First-principles data

According to r2SCAN ΔSCF on r2SCAN+rVV10 geometries, a Cl atom (bonded to Si of the surface) of reacted Si(nPr)Cl3 (split into C3H7Cl2Si (on O) and Cl (on Si)) on dehydrated a-SiO₂ surface carrying free OH groups (1.4 per nm²) alongside strained, exposed Si atoms (coverage = 0.69/nm2) (remark: its lab check passed, but had no case like this; one small patch, and a learned potential made the glass; the surface is metastable, as it has a lower form; other products may be lower) has a core-level Cl 2p3/2 binding energy (from the vacuum level of the adsorbate-free surface, calibrated to one measured line) of 206.06 eV.
According to r2SCAN+rVV10, B3 (zinc blende) Al₀.₆₇Sc₀.₃₃N substitutionally doped with 4.17 cation% Mg and 4.17 anion% O (zero stress, one Al₃₀Sc₁₆Mg₂N₄₆O₂ special quasirandom structure (SQS)) (remark: not checked against measurements) has a lattice constant a of 4.540 Å.
At the DFT-r2SCAN level, zirconium impurity at the CSL Σ5 (210)[001] symmetric tilt boundary in fcc copper (solute swapped for a Cu atom 1.1 Å from the plane of the boundary, one per 0.86 nm² of boundary area) (remark: this method missed its lab check) shows a segregation energy from a substitutional site in bulk Cu (negative if bound) of -0.27 eV.
According to optB88-vdW//rev-vdW-DF2, CHC adsorbed on Mo(321) (remark: the same calculation in rev-vdW-DF2 missed its lab check) has a formation energy (against CH4(g) and H2(g)) of 1.23 eV.
According to transition-state theory on optB88-vdW//r2SCAN+rVV10, the reaction [C2H5O]* + Ru(tmm)(CO)3 → [C2H5O]Ru(tmm)(CO)2* + CO (Ru(tmm)(CO)3 = tricarbonyl(trimethylenemethane)ruthenium) at a full inhibitor layer of ethanol (bound by EtOH + OH* → C2H5O* + H2O; 4.7 per nm²), less one molecule per cell, on amorphous Ta₂O₅ with 4.7 OH/nm² (surface cell area 1.27 nm², p = 10 Pa) (remark: not checked against measurements; an unconfirmed saddle; one patch of a glass that a learned potential made; the slab has a lower form; with estimated vibrations) has a log10 of the net rate per site in s⁻¹, ignoring competing reactions (150 °C) of -13.4, a log10 of the net rate per site in s⁻¹, ignoring competing reactions (250 °C) of -11.1 and a log10 of the net rate per site in s⁻¹, ignoring competing reactions (350 °C) of -9.5.
At the ωB97X-D3(BJ) level, gaseous C6F6⁺ (doublet, cation of: hexafluorobenzene) shows a least positive Hirshfeld charge on one F atom of 0.03 e, a most positive Hirshfeld charge on one F atom of 0.07 e, a least positive Hirshfeld charge on one C atom of 0.10 e, a most positive Hirshfeld charge on one C atom of 0.18 e, a lowest Hirshfeld spin population on one F atom of 0.01 and a highest Hirshfeld spin population on one F atom of 0.10.
According to DFT (LDA), vacancy-compensated Mn-doped Pca2₁ ZrO₂, Mn on 6.25% of cation sites and vacancies on 3.12% of O sites (cell relaxed to zero stress, single Zr₃₀Mn₂O₆₂ SQS, lowest-energy polarization inversion path found with no imposed uniformity, 32 f.u.) (remark: not checked against measurements; its saddle is one of uniform reversal) has a switching barrier of 19.9 meV per formula unit.
According to optB88-vdW//rev-vdW-DF2, CH₃CH(CH₃)NH₂ on Ni/Si-terminated NiSi(111) (remark: the same calculation in rev-vdW-DF2 missed its lab check) has an adsorption energy (negative if bound) of -1.59 eV and a formation energy (against CH4(g), NH3(g) and H2(g)) of 0.49 eV.
According to LAK on r2SCAN geometries, an O atom (bonded to 2 Ga and 1 Zn at 1.81 to 2.00 Å) in amorphous Ga-Zn-O with Ga:Zn = 2:1 (quenched, defect-free, sample ID 1) (remark: such values missed their lab check; a learned potential made the glass) has a quadrupole coupling C_Q of ¹⁷O of 4.86 MHz.
According to DD-r2SCAN, a Li dopant on a Zr site in m-zirconium dioxide (N↑ − N↓ equivalent to 1 μB at q = -2 and 0 μB at q = -3) (remark: one charge is never the lowest (negative U); the host also self-traps holes; from an extrapolated curve; such barriers missed their lab check, and real ones can be far lower) has a classical capture barrier from the configuration-coordinate curves (hole capture at charge -3) of 0.02 eV and a Marcus capture barrier (hole capture at charge -3) of 0.01 eV.
According to r2SCAN with semicore states, a Zn atom (bonded to 5 O at 1.90 to 2.36 Å) in amorphous 1:1:4 indium-gallium-zinc oxide (quenched, defect-free, sample ID 2) (remark: such values missed their lab check; a learned potential made the glass) has a quadrupole coupling C_Q of ⁶⁷Zn of -28.6 MHz.
At the PBEsol on rescaled r2SCAN geometries level, a freestanding [111]-oriented nanowire, 0.92 nm in diameter, of iridium (Ir) (space group Fm-3m, #225) (31-atom repeat unit, axial transport at 300 K) (remark: not checked against measurements; a lower magnetic state may have been missed; functionals differ widely on its moments) shows a ballistic conductance of 6.22 G₀, a ballistic conductance per cross-sectional area of 0.733 ×10¹⁵ S/m², a ratio to the bulk's ballistic conductance per area of 0.380, a ratio to the bulk's conductivity (at the same constant relaxation time) of 0.0868 and a share of the ballistic conductance in the majority spin channel of 60 %.
At the DFT (LDA) level, wurtzite GaN with Sc on 58.3% of the cation sites (stress-free, one quasi-random Sc28Ga20N48 cell) (remark: not checked against measurements) shows an electromechanical coupling kt² of 44.0 %.
At the ωB97M-V/C-PCM//B3LYP-D4 level, the aqueous cleavage of the Si-O bond of Si(OH)2(O⁻)-OSiH3 (a cluster model of SiO2 in an alkali) by HF2⁻ (associative pathway, 3 additional explicit waters, etchant concentration 1 mol/L) (remark: this method missed its lab check; the change with temperature is unreliable; continuum solvation is poor at so high a charge) shows a log10 of the Eyring rate per bond in s⁻¹ (80 °C, 1 mol/L of etchant) of 4.2.
According to HSE06 ΔSCF on r2SCAN+rVV10 geometries, a C atom (in C12H14Hf; bonded to H, 2 C and Hf; one of 8 alike) of the adsorbed product of the step O-H* + O-Hf(MeCp)2(OMe)* → (O)2Hf(MeCp)2* + MeOH (earlier: Hf(MeCp)2Me(OMe) binds at O-H and loses Me as CH4) on OH-terminated m-HfO₂(-111) (terminal OH: 2.3 nm⁻², bridging OH: 2.3 nm⁻²) (coverage = 0.76/nm2) (remark: not checked against measurements; the product may have lower forms) has a core-level C 1s binding-energy shift (relative to C bonded to H, 2 C and Hf in gaseous Hf(MeCp)2Me(OMe), 1.42, 1.42 and 2.50 Å from its heavy neighbours) of -0.07 eV.
According to HSE06//r2SCAN+rVV10, the removal of one surface atom as NH3(g) on AlN(10-10), with one OH on each top Al and one H on each top N, after adsorbing 4.3 HF per nm² (A = 0.93 nm² per surface cell) (remark: not checked against measurements; a rebuilt layer, which a real surface needn't reach; an upper bound; the starting surface has a lower form) has a removal energy (at the easiest site found, with any ligands taken from the surface) of 0.41 eV.
According to RPBE on rescaled r2SCAN geometries, a freestanding [110]-oriented nanowire, 0.49 nm in diameter, of IrAl (space group Pm-3m, #221) (modeled as a periodic Al₃Ir₃ cell of 6 atoms) (remark: not checked against measurements) has an excess energy over the bulk crystal (0 K) of 1.655 eV/atom and an excess energy per nominal surface area (0 K) of 2.37 J/m².
According to B2GP-PLYP-D3(BJ)//ωB97X-D3(BJ), the gas-phase dissociative electron attachment e⁻ + Ru(C6H6)(chd) → Ru(chd)⁻ + C6H6 (chd: 1,3-cyclohexadiene) (remark: not checked against measurements) has a thermochemical threshold energy at 0 K of 3.11 eV.
At the harmonic transition-state theory on RPBE//rev-vdW-DF2 level, Al(CH₃)₃* + RuCl₄* -> Al(CH₃)₃Cl* + RuCl₃* on Al-terminated RuAl (100) (remark: an adsorbate has partly split; a bond is so stretched that an adsorbate may be little more than its pieces; close to its periodic image, so may depend on the cell's size; further bonds break past the saddle) shows a log10 of the backward rate constant in s⁻¹ (300 °C, per site at unit coverages) of 1.0.
According to PBE0-D3(BJ)/SMD//B3LYP-D4, the reaction HF + Si(NH₂)₃(NHSi(OH)₃) → SiF(NH₂)₃ + Si(OH)₃(NH₂) in aqueous solution (in pure water, 1 M undissociated molecules, continuum solvation only) (remark: checked against only a few measurements; the continuum hydrates HF too weakly) has a Gibbs energy of reaction at 25 °C of -76.2 kJ/mol.
At the detailed balance with unit sticking on RPBE//rev-vdW-DF2 level, cyclo[C(CH₂)CHCHCHCH] in the adsorbed state on the (210) facet of HfSi terminated by silicon (Miller indices for b < c < a) (remark: the same calculation in rev-vdW-DF2 missed its lab check on binding energies) shows a log10 of the desorption rate constant in s⁻¹ (200 °C) of 6.4, a log10 of the desorption rate constant in s⁻¹ (300 °C) of 8.5 and a log10 of the desorption rate constant in s⁻¹ (400 °C) of 10.0.
At the DFT-r2SCAN level, the Ni interstitial in alpha-aluminum oxide (space group R-3c, #167) shows a distance from the Ni atom to its nearest neighbour, O (charge +4) of 1.85 Å, a distance from the Ni atom to its nearest neighbour, O (charge +3) of 1.85 Å, a distance from the Ni atom to its nearest neighbour, O (charge +1) of 2.00 Å and a distance from the Ni atom to its nearest neighbour, O (charge -2) of 1.97 Å.
At the DFT-r2SCAN level, H_i in a melt-quenched a-InGaZnO₄ model, dT/dt = -3 K/ps during the quench (q = +1, O–H group with O–Zn = 2.01 Å, O–In = 2.28, 2.30 Å, H···O = 2.0 Å to the next O) (remark: a learned potential made the glass; this method's wavenumbers just missed their lab check) shows a harmonic O-H stretch wavenumber of 3356 cm-1, a O-H bond length of 0.987 Å and a Bader charge of H of 0.61 e.
At the HSE06 ΔSCF level, a Hf atom (bonded to 6 O at 1.95 to 2.23 Å and 1 H at 2.43 Å; bonded to the added H; 1.1 Å into the monoclinic HfO2 from the interface) at interstitial H (charge -1; 0.8 Å into the amorphous SiO2 from the interface) in a stack of m-HfO₂(001) on a-SiO₂ (remark: atoms' shifts narrowly missed their lab check; one small model of the interface; the frozen core made Hf's shifts 21% too large in test molecules) shows a core-level Hf 4f binding-energy shift (relative to the same atom without the defect) of -0.41 eV.